Formula  Space group  Case  Functional  Four-phonon scattering fraction for heat-carrying modes at 300 K from the Boltzmann transport equation with r2SCAN+U [%]  Phonon mean free path at 50% cumulative lattice thermal conductivity at 300 K (BTE, r2SCAN+U) [nm]  κL/κL,bulk for 50 nm grains at 300 K (r2SCAN+U) [%]
spinel MnFe2O4  Fd-3m  temperature: 300, grain: 50  r2SCAN+U  4.5  119.0  36